First-principles data

compound, space group, system, method, result, expt.
BeZnP4, "C2221, No. 20", -, r2SCANh, energy of formation -0.35 eV/atom, -
La5BiTe4, "I4/mmm, No. 139", -, r2SCAN+rVV10, density 6.83 g/cm³; energy above competing phases 3 meV/atom; cohesive energy 5.09 eV/atom; states at Fermi level 0.62 per eV per atom, -
LiCuAs2, "Pna21, No. 33", "temperature: 900, bands: hse06, carriers: electrons, doping: 19", perturbation theory (r2SCAN), "electronic permittivity, as AMSET was given it 15.7", -
CdTe2, "Pa-3, No. 205", "temperature: 600, bands: hse06, carriers: holes, doping: 19", strained cells' stresses (r2SCAN+rVV10), "longitudinal modulus, as AMSET was given it 70 GPa", -
NbIn4, Im-3m, -, DFT (r2SCAN), energy of formation -0.01 eV/atom, -
BiInS, "C2/m, No. 12", -, r2SCAN+rVV10, net moment 0.00 μB/atom, -
TiS3, "P21/m, No. 11", -, rev-vdW-DF2, density 3.25 g/cm³; energy above competing phases -40 meV/atom, density 3.25 g/cm³ (x-ray)
Nb2N, Pbcn, spin-orbit: if heavy, DFT (r2SCAN), "phonon-limited resistivity at 300 K along the best direction in r2SCAN, with any correction for spin-orbit coupling 23.47 μΩ cm; ratio of the highest to the lowest resistivity by direction in r2SCAN, with any correction for spin-orbit coupling 2.09; phonon-limited resistivity at 77 K by Ziman's formula 4.19 μΩ cm; rise of the phonon-limited resistivity with temperature at 300 K in r2SCAN, with any correction for spin-orbit coupling 0.396 % per K; Drude lifetime of the electrons at 300 K in r2SCAN, with any correction for spin-orbit coupling 9.2 fs; plasma energy in r2SCAN, with any correction for spin-orbit coupling 3.86 eV", -